Calculations on BaTb2NiO5 [Immm] with r²SCAN+U yield an energy separation to the next valence band of the same spin of 0.33 eV. With r²SCAN+U, we obtain for Ba2GaMoO6 [I4/mmm, #139] an energy separation to the next valence band of the same spin of 1.23 eV. Calculations on Rb3YbF6 [P2_1/c, #14] with DFT (r2SCAN) yield an energy separation to the next valence band of the same spin of 0.00 eV and a separation of the valence-band edges of the two spin channels of 0.98 eV. Calculations on SrFe2OS2 [Pmmn, #59] with DFT (r2SCAN) yield an energy separation to the next valence band of the same spin of 0.00 eV. With DFT (r2SCAN), we obtain for CaP3O9 [C2221] an energy separation to the next valence band of the same spin of 0.00 eV and a separation of the valence-band edges of the two spin channels of 0.05 eV. With DFT (r2SCAN), we obtain for Tl2ZnPdF6 [P4/mmm, #123] an energy separation to the next valence band of the same spin of 0.28 eV. Calculations on CsKPaBr6 [P-31c] with r²SCAN+rVV10 yield an energy separation to the next valence band of the same spin of 0.00 eV and a separation of the valence-band edges of the two spin channels of 2.44 eV. Calculations on barium cuprate [Cmcm, #63] with DFT (r2SCAN) yield an energy separation to the next valence band of the same spin of 0.11 eV. With r²SCAN+U+rVV10, we obtain for CaPbMnBr6 [P-31c, #163] an energy separation to the next valence band of the same spin of 0.24 eV. Calculations on Sr2DyCu2GaO7 [Ima2, #46] with DFT (r2SCAN) yield an energy separation to the next valence band of the same spin of 0.00 eV. With DFT (r2SCAN), we obtain for Ga2AlCrSe6 [C2/c, #15] an energy separation to the next valence band of the same spin of 0.00 eV. With r²SCAN+U, we obtain for Sr3YCr2O8 [P1] an energy separation to the next valence band of the same spin of 0.17 eV. Calculations on NaHgF4 [C2/m] with DFT (r2SCAN) yield an energy separation to the next valence band of the same spin of 0.62 eV. Calculations on C24H24FeN6O2S2 [P-1] with r²SCAN+rVV10 yield an energy separation to the next valence band of the same spin of 1.91 eV and a separation of the valence-band edges of the two spin channels of 1.39 eV. With r²SCAN+U+rVV10, we obtain for CsRbFe2Br8 [P-1, #2] an energy separation to the next valence band of the same spin of 0.00 eV. Calculations on CrPS3 [Pnma, #62] with r²SCAN+rVV10 yield an energy separation to the next valence band of the same spin of 0.06 eV. With r²SCAN+rVV10, we obtain for C18H20CuN6O14 [P-1, #2] an energy separation to the next valence band of the same spin of 0.37 eV and a separation of the valence-band edges of the two spin channels of 0.25 eV. With DFT (r2SCAN), we obtain for La3OsO7 [Cmcm, #63] an energy separation to the next valence band of the same spin of 0.00 eV. Calculations on CmTlPo2 [R-3m, #166] with r²SCAN+rVV10 yield an energy separation to the next valence band of the same spin of 0.61 eV. With r²SCAN+rVV10, we obtain for US2Br2 [C2/m, #12] an energy separation to the next valence band of the same spin of 0.00 eV. Calculations on CmMnAsO [P4/nmm, #129] with DFT (r2SCAN) yield an energy separation to the next valence band of the same spin of 0.00 eV. Calculations on AgAuCr2Se4 [P-6m2, #187] with DFT (r2SCAN) yield an energy separation to the next valence band of the same spin of 0.00 eV. With r²SCAN+rVV10, we obtain for Na2MnHf2Te6 [C2/m, #12] an energy separation to the next valence band of the same spin of 0.00 eV. Calculations on La7FeBr12 [R-3, #148] with r²SCAN+rVV10 yield an energy separation to the next valence band of the same spin of 0.21 eV. Calculations on Ba3Ir2NbO9 [P6_3/mmc, #194] with DFT (r2SCAN) yield an energy separation to the next valence band of the same spin of 0.00 eV. With DFT (r2SCAN), we obtain for Eu3ZnNb2O9 [P-3m1, #164] an energy separation to the next valence band of the same spin of 0.00 eV and a separation of the valence-band edges of the two spin channels of 3.00 eV. Calculations on Cs2CaVBr6 [R-3m, #166] with r²SCAN+U+rVV10 yield an energy separation to the next valence band of the same spin of 0.00 eV. With r²SCAN+rVV10, we obtain for KTl2NpBr6 [P21/c] an energy separation to the next valence band of the same spin of 0.00 eV and a separation of the valence-band edges of the two spin channels of 1.51 eV. With r²SCAN+rVV10, we obtain for Rb2NbI2Cl4 [Fmmm, #69] an energy separation to the next valence band of the same spin of 1.31 eV. With r²SCAN+rVV10, we obtain for Tl2BaPaCl8 [Pmmm, #47] an energy separation to the next valence band of the same spin of 1.41 eV. Calculations on Li3NpO4 [I4/mmm, #139] with DFT (r2SCAN) yield an energy separation to the next valence band of the same spin of 0.50 eV. With DFT (r2SCAN), we obtain for SrNpZrO6 [P-31c, #163] an energy separation to the next valence band of the same spin of 0.00 eV and a separation of the valence-band edges of the two spin channels of 0.82 eV.